DFT results

HfO2 (#137); DFT-PBE (remark: doubtful: it includes the strain energy of another functional's geometry); E − E(Pbca) 45.74 meV per atom